Simulation summary

InGaN2 [R-3m, No. 166], -0.8% biaxial strain in the (10-10) plane | r2SCAN | (10-10) out-of-plane strain 0.714 %
delafossite PdCoO2 [R-3m, No. 166], +0.8% biaxial strain in the (10-10) plane | r2SCAN | (10-10) out-of-plane strain -0.660 %
Y2In2GaN5 [R-3m, No. 166], -2.25% biaxial strain in the (10-10) plane | HSE06 | (10-10) out-of-plane strain 2.140 %
Mg2Pb3S3Se2 [R-3m, No. 166], -2% biaxial strain in the (10-10) plane | HSE06 | (10-10) out-of-plane strain 1.938 %